Calculated properties

Task: estimate the r2SCAN+rVV10 result for CrTiH5 (Immm) (remark: doubtful).
Answer: spin polarisation in the vicinity of the Fermi level -48.16 %